Within HSE06, the Si dangling bond with one back bond each to Ge, O and Si near the SiO₂/Si₀.₅Ge₀.₅(001) interface (Si₀.₅Ge₀.₅ strained to Si) (0.7 Å into the Si0.5Ge0.5 from interface 2, total charge 0, reaction: Si-H + H′2 → Si-H′ + HH′) (remark: one path at one site in one model; the reactants have a lower arrangement; this method missed its lab check) is found to have an energy of the initial state with respect to a lone neutral passivated site and a free H₂ molecule of 0.72 eV.